Simulation summary

Formula  System  Functional  Remark  Result
CF3COOH adsorbed on bare anatase TiO2(101)  coverage 0.86 per nm², intact  HSE06-D3//r²SCAN+rVV10  not checked against measurements  ΔE_ads (negative means binding) -1.25 eV
Co–Ir pair (neutral atoms, isolated)  lowest electronic state found, head-on collision, vs. center-of-mass energy  scalar-relativistic CCSD(T)  not checked against measurements; lacks spin-orbit coupling, which matters here; less sure, as one determinant describes the pair poorly  distance of closest approach at 1 eV 1.722 angstrom; distance of closest approach at 3 eV 1.653 angstrom; distance of closest approach at 10 eV 1.495 angstrom
(10-14) MgCl2  reaction Mg* + Cl* + HNMe2(g) → Mg(NMe2)* + HCl(g) at a top Mg atom (originally bonded to 5 Cl), 1.56 nm² supercell  rev-vdW-DF2//r²SCAN+rVV10  not checked against measurements  ΔE_uptake of the ligand 1.04 eV
amorphous InGaZnO4 of low density (5.24 g/cm³)  nearest metal to an H on metal at an O vacancy holding two H (charge 0)  HSE06 on r²SCAN geometries  such values missed their lab check; a learned potential made the glass; some sites include a lasting rearrangement of the glass  absolute ⁷¹Ga C_Q (mean of 8 sites where that metal is Ga) 18.1 MHz; magnitude of the weakest ⁷¹Ga NMR quadrupolar coupling C_Q among 8 such Ga sites 12.7 MHz; ⁷¹Ga nuclear quadrupole coupling constant C_Q (largest absolute value, 8 sites with Ga in that position) 27.2 MHz; 1σ width of the distribution of ⁷¹Ga quadrupolar coupling magnitudes C_Q over 8 sites where that atom is gallium 5.3 MHz
gas-phase reaction Co(iPr-amd)2 → Co(iPr-amd)(CH3) + CH3CH(CH3)NC(CH3)NCHCH3  iPr-amd: N,N'-diisopropylacetamidinate  transition-state theory on ωB97M-V//PBE0-D3(BJ) with Lindemann falloff  this method missed its lab check on main-group rates; the saddle lies below the separated products  base-10 logarithm of the reaction rate constant in s⁻¹ at 300 °C in N2 at 100 Pa -7.3
MgO (magnesium oxide)  point defect Cu_Mg, at the chemical-potential limit giving the lowest formation energy, Δμ(Cu) = -0.47 eV, Δμ(Mg) = -4.85 eV (elemental references)  r²SCAN with HSE06 band edges  not converged with the cell's size; not checked against measurements  defect formation energy of the +2 charge state for E_F at the valence band edge -1.42 eV
HNEtMe adsorbed on Ru(0001), with a quarter layer of O in hcp hollows (2×2)  molecular adsorbate, areal density 0.99 nm⁻²  r²SCAN+rVV10  -  Bader net charge on the adsorbed molecule or its fragments 0.16 e; adsorption-induced work function change -1.14 eV
Si  point defect W_i, total spin moment of 1 μB in the +1 charge state and 0 μB in the 0 charge state  HSE06 + one-dimensional multiphonon theory  from an extrapolated curve; other routes probably dominate; such values missed their lab check badly, and real capture can be far faster  direct NMP hole capture cross section, 300 K, charge state 0 2.1e-17 cm²; direct NMP hole capture cross section, 150 K, charge state 0 5.1e-18 cm²; direct NMP hole capture cross section, 450 K, charge state 0 5.9e-17 cm²; hole capture coefficient C_p at 300 K by direct multiphonon capture, initial charge state 0 3.3e-10 cm³/s; thermal activation energy of σ_p near 300 K, hole capture by the defect in charge state 0 0.06 eV
oxidation of the Si-Ge bond in the SiGe cluster model SiH(GeH3)(SiH3)-GeH3 by aqueous peracetic acid  one-step oxidation, [etchant] = 1 M, 3 extra explicit H2O  ωB97M-V/C-PCM//B3LYP-D4  this method missed its lab check  Gibbs free energy of the reactant complex relative to the separated reactants at 25 °C 36.8 kJ mol⁻¹; Gibbs energy of the transition state relative to the separated reactants (Si-O forms, Ge-O forms, Si-Ge breaks, O-O breaks and H transfer, 25 °C) 134.9 kJ/mol; free energy of the product complex with respect to the isolated reactants at 25 °C -376.2 kJ mol⁻¹
polar o-HfO2 with 6.25% of the cations replaced by Si  one Hf30Si2O64 quasi-random supercell as a single-domain (111) film, equibiaxial strain of +2%, Voigt axes set with 1 on the long axis and 3 on the polarization vector counted from the fluorite structure  r²SCAN+rVV10  not checked against measurements; the polar phase is strongly distorted  piezoelectric stress constant e33 -2.27 C/m²; piezoelectric stress constant e31 -3.04 C/m²; piezoelectric stress constant e32 -1.82 C/m²; piezoelectric stress constant e15 -0.38 C/m²; piezoelectric stress constant e24 0.78 C/m²
otherwise clean Si(001)-2×1 with rebonded SB steps  reaction CH3* + H* → CH4(g) (recombinative desorption) at two neighbouring rebonded atoms at a step's foot (Si-CH3 and Ge-H), 4.73 nm² cell  RPBE//r²SCAN+rVV10  r2SCAN+rVV10 missed its lab check on barriers; its electronic state is in doubt; other bonds change too; the steps were kept buckled, though a level form with spins is lower in some methods  barrier for the back reaction of the adsorbed products 1.59 eV
AlN (aluminum nitride)  point defect H_i, defect charge +1, conc. 1E20 cm-3, w/o free-carrier scattering, directional avg.  r²SCAN + T-matrix and Boltzmann transport  this method missed its lab check on dopants that give free carriers; the defect's scattering is probably a little low; rough, as an atom is too loosely held to be harmonic  lattice thermal conductivity κ_L at 200 K 201 W/mK; lattice thermal conductivity κ_L at 400 K 107 W/mK; lattice thermal conductivity κ_L at 600 K 76.4 W/mK
CH2C* → CHC* + H* on Cu(111)  -  rev-vdW-DF2  -  d_TS(C-H), breaking bond 1.50 angstrom; rigid-slab imaginary frequency at the first-order saddle point, given as a positive number 1061 cm-1; net Bader charge on the adsorbate in the activated complex -0.67 e; zero-point energy contribution to the forward activation barrier -0.17 eV
a-InGaZnO (In:Ga:Zn = 3:1:1)  O atom (bonded to 3 In and 1 Zn; 3.93 Å from the defect) at interstitial H (charge -1; as H on metal; nearest metals Zn at 1.7 Å, In at 1.9 Å, Zn at 2.3 Å, In at 2.7 Å and In at 3.3 Å)  HSE06 on r²SCAN geometries  such values missed their lab check; a learned potential made the glass; usually not the lowest form at this charge; includes a lasting rearrangement of the glass  ¹⁷O C_Q 2.65 MHz
β-Ga2O3 (C2/m) with Br on 5.56% of the O sites (3.2×10²¹ cm⁻³)  periodic array of neutral dopants, site beside 3 Ga (1 of them tetrahedral), at the undoped r2SCAN lattice, site symmetry m  r2SCAN meta-GGA  not checked against measurements; forms that distort the whole host were lower  average distance from Br to its nearest neighbors 2.430 angstrom; smallest first-neighbour distance around bromine 2.422 angstrom; longest Br nearest-neighbor bond length 2.446 angstrom; displacement of the Br atom from its ideal lattice site 0.51 angstrom; mean NN distance d_NN of the replaced atom (undoped host) 1.909 angstrom
the gas-phase dissociative ionization e⁻ + AsFCl → AsF⁺ + Cl + 2 e⁻  -  r²SCAN-D4//ωB97X-D3(BJ)  not checked against measurements  thermochemical reaction threshold ΔE(0 K) 12.87 eV